[LDA] Nb2RhS6 [#12] (remark: doubtful: it includes the strain energy of another functional's geometry): E_f = -0.99 eV atom⁻¹
[HSE06] In3Al2P2As3 [Imm2]: E_f = -0.45 eV atom⁻¹
[r2SCAN] RhTaO4 [#13]: E_f = -2.16 eV atom⁻¹
[vdW-DF-cx] Sc2TaC2 [#15] (remark: doubtful: it includes the strain energy of another functional's geometry): E_f = -0.68 eV atom⁻¹
[r2SCAN] RhAg3Zn4 [#123]: E_f = -0.16 eV atom⁻¹
[HSE06] CaOF [#12]: E_f = -3.03 eV atom⁻¹
[r2SCAN+rVV10] MgWO4 [C2/c], sheet, 1 layer (remark: doubtful: it includes the strain energy of another functional's geometry): E_f = -2.56 eV atom⁻¹
[HSE06] Sc5CuSe2S6 [#160]: E_f = -1.87 eV atom⁻¹
[SevenNet-0 (machine-learned potential)] pyrochlore Sc2Si2O7 [Fd-3m]: E_f = -3.11 eV atom⁻¹
[SevenNet-0 (machine-learned potential)] VPdAu [#107]: E_f = -0.19 eV atom⁻¹
[HSE06] Fe4Pt4Pd2MnNi5 [#10] (remark: doubtful: it includes the strain energy of another functional's geometry): E_f = -0.41 eV atom⁻¹
[r2SCAN] Sn3Te2S4, two-dimensional (2D) nanosheet: E_f = -0.34 eV atom⁻¹